Relaxed structures from a DFT study of Ca on La's site next to Mg on Al's site in LaAlO3 (R-3c)

They can include metastable forms, forms that only their symmetry keeps from distorting, and reference structures, such as a clean host or a free molecule. Many lattices were held, and may come from another functional. Learned potentials proposed many of the starting structures, and made any amorphous part.

A supercell with the defect (31 Al, 1 Ca, 31 La, 1 Mg and 96 O atoms), relaxed in r2SCAN:
160
Lattice="0 0 -13.1112 0 -12.3987 4.3704 -10.7376 6.1994 4.3704" pbc="T T T"
La -0.051 -3.134 -11.97
O -1.515 -0.619 -11.965
Al -2.687 -1.549 -10.902
O -1.254 -2.264 -9.875
La -0.01 -9.318 -9.816
La -2.682 -4.659 -9.821
O -0.167 -4.717 -9.761
La -5.367 0.001 -9.831
O -2.852 -0.049 -9.741
Ca -0.272 0.001 -9.744
Mg -0.02 -12.346 -8.705
O -7.913 3.135 -7.764
La -5.355 -6.196 -7.655
O -2.544 -6.154 -7.703
O -5.214 -1.517 -7.684
La -2.646 -10.854 -7.641
O -1.437 -8.586 -7.607
O -4.113 -8.35 -7.634
La -0.014 -6.2 -7.642
O -4.131 -3.988 -7.621
O -1.441 -3.705 -7.628
La -2.682 -1.549 -7.641
O -6.798 0.679 -7.618
O -1.438 0.682 -7.598
O -9.486 0.948 -7.623
O -4.114 0.953 -7.622
Al -8.034 -4.654 -6.561
Al -2.685 -4.65 -6.553
Al -5.37 0.006 -6.555
Al -7.953 4.463 -6.574
O -1.271 -10.222 -5.464
O -3.946 -9.977 -5.489
La -2.678 -7.751 -5.474
O -9.204 -5.617 -5.492
O -3.926 -5.592 -5.472
O -6.579 -5.311 -5.519
O -1.252 -5.316 -5.501
La -5.362 -3.096 -5.463
La -0.011 -3.103 -5.461
O -6.631 -0.927 -5.477
O -1.256 -0.945 -5.48
O -9.314 -0.688 -5.5
O -3.949 -0.671 -5.493
La -2.675 1.543 -5.463
O -9.243 3.567 -5.485
O -5.508 -7.787 -5.42
O -0.164 -7.764 -5.41
O -8.19 -3.122 -5.422
O -2.827 -3.132 -5.4
La -8.054 1.47 -5.442
O -5.534 1.54 -5.423
Al -2.681 -10.849 -4.369
Al -5.368 -6.199 -4.369
Al -0.004 -6.197 -4.366
Al -8.051 -1.545 -4.368
Al -2.682 -1.54 -4.36
Al -10.736 3.097 -4.376
O -2.553 0.045 -3.355
La -5.316 -9.308 -3.311
O -2.553 -9.261 -3.327
La -0.03 -9.308 -3.299
O -6.8 -6.827 -3.254
O -1.432 -6.799 -3.263
La -8.081 -4.592 -3.321
O -5.213 -4.616 -3.326
La -2.677 -4.635 -3.28
O -10.566 -4.472 -3.331
O -6.781 -2.415 -3.25
O -4.103 -2.159 -3.252
O -7.895 0.046 -3.328
La -5.353 -0.004 -3.274
O -6.806 2.504 -3.264
O -10.594 4.671 -3.337
O -4.108 -7.074 -3.244
O -1.412 -2.385 -3.198
O -9.455 -2.106 -3.239
O -9.5 2.216 -3.217
O -4.127 2.213 -3.243
La -8.113 4.606 -3.248
O -9.403 -6.925 -2.876
Al -2.677 -7.751 -2.188
Al -10.73 -3.088 -2.159
Al -5.37 -3.105 -2.188
Al -8.053 1.553 -2.184
Al -2.696 1.553 -2.203
Al -10.736 6.193 -2.218
O -8.771 -6.338 -1.604
O -0.117 -10.886 -1.07
O -3.944 -8.692 -1.113
O -1.245 -8.425 -1.15
O -6.623 -8.342 -1.078
La -5.299 -6.186 -1.101
O -6.691 -4.125 -1.143
O -1.268 -4.063 -1.109
O -3.961 -3.791 -1.121
O -9.276 -3.668 -1.065
La -8.053 -1.508 -1.104
La -2.635 -1.532 -1.059
O -9.303 0.613 -1.094
O -3.949 0.581 -1.112
O -6.62 0.878 -1.134
O -8.203 3.075 -1.055
La -5.362 3.095 -1.094
O -2.826 -6.243 -1.036
O -5.539 -1.615 -1.025
O -0.036 -1.698 -0.931
Al -5.366 -9.293 0.01
Al -2.689 -4.654 -0.001
Al -5.37 0.001 0.006
Al -8.073 -4.488 0.072
O -6.868 -5.634 0.96
O -9.453 -5.281 1.034
O -2.564 -3.077 1.042
O -10.604 1.593 1.033
O -5.205 1.592 1.031
La -0.008 -12.388 1.113
O -1.444 -9.895 1.062
La -2.678 -7.751 1.099
O -5.182 -7.73 1.053
O -1.43 -5.506 1.136
O -4.131 -5.268 1.095
La -5.323 -3.072 1.111
O -7.842 -3.046 1.106
O -9.487 -0.886 1.133
O -6.809 -0.582 1.11
La -8.056 1.55 1.092
O -6.794 3.781 1.116
O -9.47 4.053 1.108
O -4.15 -0.888 1.153
Al -5.381 -6.221 2.157
Al -0.006 -6.213 2.189
Al -8.046 -1.538 2.203
Al -10.718 3.083 2.211
Al -5.356 3.092 2.173
O -1.295 -11.5 3.16
O -1.271 -7.153 3.248
O -6.641 -7.144 3.221
O -9.31 -6.875 3.224
O -6.617 2.148 3.246
O -9.284 2.359 3.201
O -2.848 -9.326 3.317
O -3.956 -6.857 3.255
La -8.072 -4.659 3.295
O -5.571 -4.678 3.262
O -9.297 -2.498 3.272
O -3.942 -2.509 3.271
O -6.608 -2.191 3.26
O -8.201 -0.051 3.342
La -10.732 -0.008 3.274
Al -8.052 -7.745 4.351
Al -2.69 -7.747 4.37
Al -10.736 -3.099 4.359
Al -5.379 -3.093 4.366
Al -8.054 1.534 4.355
O -7.879 -6.162 5.38
O -10.594 -1.509 5.4
O -9.488 -3.986 5.498
O -6.804 -3.706 5.459
La -8.057 -1.553 5.461
La -8.031 -7.757 7.575
